[DFT (r2SCAN)] La2Ni2Ag3 (space group C2/m, no. 12): formation energy = -0.23 eV/atom
[DFT (r2SCAN)] RuSeS (space group P2_13, no. 198): formation energy = -0.59 eV/atom